BiSbTe₃, ultrathin sheet
functional: HSE06@PBE
ionization energy: 5.3 eV

MoSSe, ultrathin sheet
functional: DFT (PBEsol)
ionization energy: 5.6 eV

InGaSe₂, ultrathin sheet
functional: LAK
remark: doubtful
ionization energy: 6.3 eV

Bi₃AsSeSTe₄, ultrathin sheet
functional: DFT (PBEsol)
remark: doubtful
ionization energy: 5.2 eV

antimony(III) sulfide (Sb₂S₃), ultrathin sheet
functional: HSE06@PBE
ionization energy: 6.2 eV

Sn3BiSb5Te12, sheet
functional: PBE0@PBE
ionization energy: 5.4 eV

Ga₆TeSe₃S₂, ultrathin sheet
functional: HSE06@PBE
remark: doubtful
ionization energy: 6.4 eV

tin(IV) selenide (SnSe₂), ultrathin sheet
functional: r2SCAN meta-GGA
ionization energy: 6.3 eV

PbFI, ultrathin sheet, strained +1.5% along both in-plane axes
functional: DFT (PBEsol)
ionization energy: 6.6 eV

InS, sheet, -0.75% biaxial strain in its plane
functional: DFT (PBEsol)
ionization energy: 6.4 eV

Sn2SSe, sheet
functional: r2SCAN meta-GGA
ionization energy: 4.4 eV

SbInSeTe₂, ultrathin sheet
functional: DFT (PBEsol)
remark: doubtful
ionization energy: 4.8 eV